Computed values

[MACE-MPA-0 (machine-learned potential)] hexagonal CuZn₂Ge (space group P6₃/mmc, hexagonal): atomic volume = 15.6 Å3/atom
[GGA-PBEsol] Rb4NaAgLi2Te4 (space group I-42m): atomic volume = 32.7 Å3/atom